Simulation summary

LDA run on MgTiIrRh [F-43m] finished: K0 = 211 GPa
PBEsol run on In2AlGaSe4 [Cm] finished: K0 = 24 GPa
PET-MAD-S 1.6 (machine-learned potential) run on Ti2VGe6 [C222] finished: K0 = 117 GPa
PET-MAD-S 1.6 (machine-learned potential) run on PtPd2Ga [P4/mmm] finished: K0 = 173 GPa
MACE-MPA-0 (machine-learned potential) run on Sr2Ag2Al [Immm] finished: K0 = 34 GPa
HSE06 run on B3GaP4 [P3m1] finished: K0 = 140 GPa
PBEsol run on Cu2In2SO3 [Cm] (remark: doubtful: the cells may differ in a second way, such as a distortion that only some of them made, so their differences needn't come from the stated change) finished: K0 = 85 GPa
PBEsol run on CdGaSbTe [R3m] finished: K0 = 46 GPa
PBEsol run on TaMoIr2 [Cmmm] finished: K0 = 321 GPa
PBEsol run on HfMn3CuZn [R3m] finished: K0 = 200 GPa
PBEsol run on BaSrZn4 [Imm2] finished: K0 = 37 GPa
PBEsol run on NaLiV2S4 [P-3m1] finished: K0 = 85 GPa
r²SCAN run on Ti6InSn [Pm-3] finished: K0 = 118 GPa
PBEsol run on BaCuSbSe3 [P21/m] finished: K0 = 44 GPa
MACE-MPA-0 (machine-learned potential) run on BaSrNi2Ru2Ge4 [C222] finished: K0 = 57 GPa
PET-OMAD-S (machine-learned potential) run on LuTlS2 [R-3m] finished: K0 = 50 GPa
HISS run on LiMgIrSn [F-43m] finished: K0 = 118 GPa
PBEsol run on Hg2Cd3S2Te3 [Imm2] finished: K0 = 48 GPa
MACE-MPA-0 (machine-learned potential) run on Al3InPAsSb2 [Cm] finished: K0 = 57 GPa
PBEsol run on SrCa3Ag6Ge2 [R3m] (remark: doubtful: it relaxed to a cell whose proportions differ from the given one's by over 8%) finished: K0 = 63 GPa
rigid-ion Morse (force field) run on cubic perovskite BaSiO3 [Pm-3m] finished: K0 = 199 GPa
PBEsol run on Ba2CdSb2 [Cmc21] finished: K0 = 33 GPa
HSE06 run on ScTiRu [P-62m] finished: K0 = 133 GPa
PET-OMat-S (machine-learned potential) run on Sr2RhAuN [P4/mmm] finished: K0 = 66 GPa
r²SCAN run on CaSr3S4 [P4/mmm] finished: K0 = 54 GPa
PET-OMAD-S (machine-learned potential) run on Sc2O2S [P-3m1] finished: K0 = 143 GPa
HSE12s run on AgSc2In [Pmmm] finished: K0 = 79 GPa
PBEsol run on MgHf3As4 [Pm-3m] finished: K0 = 117 GPa
B3LYP run on Li2SnSe3 [Imm2] finished: K0 = 26 GPa
PBEsol run on AgPtCuAl [Pmmm] finished: K0 = 171 GPa
PBEsol run on YAg2GaS4 [I-4] finished: K0 = 65 GPa
PBEsol run on MgBeCu2F8 [P-1] finished: K0 = 83 GPa